Computed values

With r2SCAN+U, with Ce³⁺ and U = 5 eV, we obtain for cerium fluorosulfide (P4/nmm) (U: 5, valence: 3) an energy gap E_g including the 4f states at the r2SCAN+U level of 1.66 eV.